Compound	Space group	Functional	Remark	Formation energy referenced to the I-42d phases of CdSnAs2 and CdGeAs2 [meV atom⁻¹]
SnCd2GeAs4	C2, monoclinic	MS2	doubtful: it includes the strain energy of another functional's geometry	3.019
Cd4Sn3GeAs8	C2	MS-PBEl	-	5.110
SnCd4Ge3As8	C2, monoclinic	HSE06 hybrid DFT	doubtful: it includes the strain energy of another functional's geometry	5.130